Formula & Symmetry & System & Theory & Magnetic moment [μB/atom] \\
\hline
CsRbCdNiF6 & F-43m & spins alternating (111) planes & HISS & 0.00 \\